First-principles data

r2SCAN+rVV10 gives a shorted capacitor of tetragonal (P4mm) PbZr0.5Ti0.5O3 (001) between Rh-ended RhAl(001) electrodes (17 cation planes thick, ending in PbO, ordered alloy, CsCl-type RhAl strained to fit the film, abrupt single-domain model, planes counted from the interface that the polarization points away from) (remark: not checked against measurements; the electrode is strained by up to 5.2%) an average Bader charge of the cations in cation plane 13 of 1.40 e, an average Bader charge of the cations in cation plane 14 of 2.46 e, an average Bader charge of the cations in cation plane 15 of 1.40 e, an average Bader charge of the cations in cation plane 16 of 2.45 e and an average Bader charge of the cations in cation plane 17 of 0.97 e.